Calculated properties

We ran DD-PBE0 on O-vacancy defect in a-Ga-Sn-Zn-O of metal composition Ga:Sn:Zn = 1:2:4 (atomic) (12 sites able to capture electrons sampled, E<sub>F</sub> − E<sub>CBM</sub> = 0) (remark: a learned potential made the glass; not checked against measurements) and found that its percentage of sites whose stable charge state is 0 is 83 % and its percentage of sites whose stable charge state is +2 is 17 %. When the gas-phase reaction Si(CH<sub>3</sub>)<sub>4</sub> + CH<sub>3</sub>OH → Si(CH<sub>3</sub>)<sub>3</sub>(OCH<sub>3</sub>) + CH<sub>4</sub> is calculated with PBE0-D3(BJ)//ωB97X-D3(BJ), the ΔH<sub>rxn</sub> at 298 K is -101.5 kJ/mol. We ran DD-r2SCAN on a Fe–Sn defect pair (Fe<sub>Ga</sub>–Sn<sub>Ga</sub>) in wurtzite GaN (P6<sub>3</sub>mc) (most stable geometry for each charge state) (remark: not checked against measurements) and found that its lowest eigenvalue of the elastic dipole tensor in charge state 0 (positive for lattice expansion) is 10.0 eV, its second-largest principal component of the elastic dipole tensor for charge state 0 (positive if the defect expands the lattice) is 12.3 eV and its P<sub>1</sub> in the 0 charge state (elastic dipole principal values ordered P<sub>1</sub> ≥ P<sub>2</sub> ≥ P<sub>3</sub>, positive for dilatation of the crystal) is 13.4 eV. We ran ωB97M-V//ωB97X-D3(BJ) on the gas-phase protolysis VOCl3 + HN(CH3)2 → VO(N(CH3)2)Cl2 + HCl (remark: this method missed its lab check on activation energies) and found that its ΔH‡(298 K) relative to separated reactants on the singlet surface is 36.0 kJ/mol. We ran r2SCAN+rVV10 on the reaction La-O + NH3 → La-NH2 + H-O of one molecule with one La-O bond in amorphous La2Si2O7 (at one 2.64 Å bond picked as typical, with the attacked La bonded to 8 O, and the leaving O to 1 Si and 3 La at angles of 94°, 98° and 113° to the bond) (remark: a learned potential made the glass; other bonds change too; the attacked bond doesn't fully break; a higher saddle may lie on the way) and found that its zero-point energy (ZPE) contribution to the transition state energy, referenced to the isolated molecule and the empty glass is 0.07 eV. When Ti on Al's site next to Zr on Al's site in wurtzite AlN (P63mc) (charge -2, atom: N with 2 Al at 1.78 Å, 1 Zr at 2.09 Å and 1 Ti at 2.10 Å, 2.1 Å from the defect) is calculated with r2SCAN ΔSCF (remark: such values missed their lab check), the change in nitrogen 1s binding energy from its perfect-crystal value is -2.34 eV, the initial-state N 1s binding-energy shift with respect to the pristine crystal is -1.93 eV and the final-state contribution to the N 1s core-level shift relative to the perfect crystal is -0.41 eV. We ran LAK on r2SCAN geometries on an In atom (bonded to 6 O; 2.80 Å from the defect) at interstitial H (charge -1; as a hydroxyl; nearest metals Ga at 2.4 Å, In at 2.7 Å, In at 2.8 Å, Ga at 2.8 Å and In at 3.0 Å) in amorphous In-Ga oxide (In:Ga = 2:1) (remark: such values missed their lab check, which had only other elements; a learned potential made the glass; it may ionize in a larger cell; metals trap two of the electrons, and in HSE06 such forms are almost never as stable as charge +1) and found that its ¹¹⁵In C_Q is 70 MHz. When Rh(CH<sub>2</sub>CHCH<sub>2</sub>)(CO)<sub>2</sub>* → Rh(CH<sub>2</sub>CHCH<sub>2</sub>)(CO)* + CO* on Al(CH<sub>3</sub>)-precovered (4.0 nm⁻²) Al/Rh-terminated RhAl(110) (lateral cell area: 1.01 nm²) is calculated with r2SCAN+rVV10//rev-vdW-DF2 (remark: the same calculation in rev-vdW-DF2 missed its lab check on clean surfaces' barriers), the reverse barrier referenced to the products adsorbed separately is 0.94 eV, the transition-state energy relative to the gas-phase reactant is -2.80 eV and the transition-state destabilisation relative to the clean surface, both energies referenced to the gas (positive = less stable) is 0.25 eV. We ran HSE06 on the N_O substitutional defect near the Al<sub>2</sub>O<sub>3</sub>/Al<sub>0.25</sub>Ga<sub>0.75</sub>N(0001) interface (amorphous Al<sub>2</sub>O<sub>3</sub> on Al<sub>0.25</sub>Ga<sub>0.75</sub>N(000-1) (N face), interface no. 2, 1.7 Å from the interface into the Al<sub>2</sub>O<sub>3</sub>, site with 3 Al nearest neighbours) (remark: one site in one model; a metastable level; includes a wider rearrangement of the stack; not converged with the cell's size; this method missed its lab check; includes rebonding) and found that its vertical transition level relative to the valence band maximum of Al<sub>0.25</sub>Ga<sub>0.75</sub>N, q = +2 → +1 is 2.82 eV, its reorganization energy in the final charge state, q = +2 → +1 is 1.67 eV, its vertical transition level relative to the valence band maximum of Al<sub>0.25</sub>Ga<sub>0.75</sub>N, q = +1 → +2 is -0.25 eV, its reorganization energy in the final charge state, q = +1 → +2 is 1.40 eV and its configuration coordinate displacement ΔQ for the +2/+1 transition is 7.7 amu^½ Å. We ran r²SCAN on a Zn atom (bonded to 4 O; 2.73 Å from the defect) at interstitial H (charge -1; as a hydroxyl; nearest metals Ga at 2.4 Å, Zn at 2.5 Å, Zn at 2.7 Å, Ga at 3.2 Å and Ga at 3.2 Å) in amorphous Ga-Zn mixed oxide with a molar Ga-to-Zn ratio of 2:1 (remark: such values missed their lab check; a learned potential made the glass; metals trap two of the electrons) and found that its ⁶⁷Zn C_Q is 7.6 MHz and its quadrupole asymmetry parameter η is 0.35. When a Ca–Si defect pair (Ca<sub>Zr</sub>–Si<sub>Zr</sub>) in baddeleyite (ZrO<sub>2</sub>) (charge -1, spin 1/2, about C1 symmetry, nucleus: Zr with 7 O at 2.07 to 2.28 Å, 2.18 Å from the atom with the most spin) is calculated with DD-PBE0 on HSE06 geometries (remark: this charge is never the stable one), the quadrupole interaction constant eQV_zz/h for zirconium-91 is 13.5 MHz and the net unpaired spin inside the atomic Voronoi polyhedron is 0.000 electrons. When the aqueous cleavage of the Si-O bond of Si(NH2)2(OH)-OSiH3 (a cluster model of silicon oxynitride) by HF with HCl (3 further explicit waters, etchant at 1 mol/L, its parts already together, associative path) is calculated with LC-ωPBE-D3(BJ)/SMD//B3LYP-D4 (remark: this method missed its lab check), the free energy of the fourth transition state (forming the Si–O bond) with respect to the isolated reactants at 25 °C is -87.5 kJ/mol, the free energy of the adduct INT4 relative to the isolated reactants at 25 °C is -105.6 kJ/mol, the relative free energy ΔG of the adduct IM5 at 25 °C (separated reactants taken as zero) is -90.1 kJ/mol, the Gibbs free energy change ΔG from the free reactants to the 6th intermediate (adduct) at 25 °C is -79.8 kJ/mol, the ΔG(TS7) vs. separated reactants, Si–O bond breaking, T = 25 °C is -71.9 kJ/mol and the relative free energy of the product complex (PC) at 25 °C, with the sum of the isolated reactants set to zero is -100.6 kJ/mol. We ran harmonic transition-state theory on rev-vdW-DF2 on the reaction AlCl3* → AlCl2* + Cl* on Al-terminated γ-TiAl(110) precovered with 8.8 CH3 per nm² (lateral cell area: 1.37 nm²) (remark: this method missed its lab check on clean surfaces' barriers; the layer has a lower arrangement that the search missed; the surface itself rearranges; counts from the reactant's rearranged layer; the search may have missed a lower arrangement of the layer; may include a further rebuilding of the surface; the layer is metastable; any barrier to entering the layer is left out; no saddle, and the path may rise further; may be too fast, as any rise to the separated fragments isn't counted) and found that its log10(reaction probability per collision from the gas) at 300 °C, site blocking by the layer ignored is 0.0. We ran r2SCAN+rVV10 on N<sub>2</sub> on clean Cu(100) (associative (non-dissociative) adsorption at 0.99 nm⁻²) and found that its net Bader charge of the adsorbate is -0.13 e and its ΔWF on adsorption is -0.15 eV. When a vacancy–vacancy defect pair (V<sub>O</sub>–V<sub>Si</sub>) in quartz (SiO<sub>2</sub>) (P3<sub>2</sub>21) (most stable geometry for each charge state) is calculated with HSEsol (remark: depends on the cell's size; not checked against measurements), the pressure coefficient of ε(0/-1) − E<sub>V</sub> is 93 meV/GPa and the pressure coefficient of the (0/-1) transition level relative to the conduction band, as depth below the CBM is 11 meV/GPa. When interstitial P in zincblende Ge<sub>0.5</sub>Si<sub>0.5</sub> (ordered host, defect in charge state +1) is calculated with HSE06 (partly with r2SCAN force constants) + T-matrix (remark: not checked against measurements; from a small supercell, whose images affect the defect strongly; the real, disordered material conducts heat much less well; rough, as an atom is too loosely held to be harmonic), the lowest resonance frequency in phonon scattering from the phase shifts, including broad resonances is 0.67 THz.